Task: estimate the isotropic Eliashberg theory in r2SCAN result for MgAl3 in R-3m (spin-orbit: if heavy).
Answer: superconducting temperature by isotropic Eliashberg theory in r2SCAN, with any correction for spin-orbit coupling 0.7 K

Task: estimate the PBEsol result for Ag1 Dy1 Rh1 Sc1 in F4̄3m.
Answer: bulk modulus 108 GPa

Q: What does r2SCAN give for Au5 Sc4 Zr1(201̄) in C2/m (remark: perhaps lowered by a distortion)?
A: The surface energy is 1.31 J/m2.

Task: estimate the DD-r2SCANH with spin-orbit coupling result for Ag2 Cd1 S3 Si1 Te1 in Cm.
Answer: calculated band gap 1.81 eV